DFT results

## LiTlGeF6 in F-43m
PBEsol results
density: 5.170 g/cm³
mean distance to the nearest neighbour: 1.977 Å
lattice constant a: 7.996 Å
mean distance from the Li site to its 6 nearest neighbours: 2.171 Å

## C4H5BrN2O in P-1, -3% biaxial strain in the (001) plane, other dimensions held
r2SCAN+D3(BJ) results
hole mass (harmonic mean over directions): 2.817 m_e
energy relative to the unstrained cell: 2.446 meV/atom
mean in-plane stress, positive in tension: -1.405 GPa

## hexagonal intermetallic VFeCo₆ in P6̄m2
PET-OMat-S (machine-learned potential) results
remark: without LO-TO splitting
highest zone-center phonon frequency: 289 cm-1

## Sc3Cu4 in I4/mmm, +0.8% biaxial strain in the (001) plane
r2SCAN+rVV10 results
density of states within about 0.2 eV of the Fermi level: 0.499 states/eV per atom
spin polarisation near the Fermi level: 28.42 %
largest spin moment on one atom: 0.328 μB

## orthorhombic lanthanum yttrium oxide (LaY₂O₄) in Cmcm, keeping the LaSc₂O₄ lattice
SevenNet-0 (machine-learned potential) results
shear modulus (Hill average): 17.54 GPa
Young's modulus (Hill average): 51.24 GPa
Poisson's ratio (Hill average): 0.460
longitudinal speed of sound in a polycrystal: 5.845 km/s
transverse speed of sound in a polycrystal: 1.584 km/s
elastic Debye temperature: 229.3 K

## monoclinic intermetallic Mg₅Sn₂ in C2/m
PET-OMAD-S (machine-learned potential) results
shear modulus (Hill average): 15.38 GPa
Young's modulus (Hill average): 41.21 GPa
Poisson's ratio (Hill average): 0.339
longitudinal speed of sound in a polycrystal: 4.072 km/s
transverse speed of sound in a polycrystal: 2.008 km/s
elastic Debye temperature: 238.4 K

## Fr2AsOF5 in I4mm, at 4.5 GPa
B3LYP results
computed band gap: 5.34 eV

## NaBeAs in P63/mmc, +2% biaxial strain in the (10-10) plane, other dimensions held
LDA results
energy relative to the unstrained cell: 5.332 meV/atom
mean in-plane stress, positive in tension: 2.309 GPa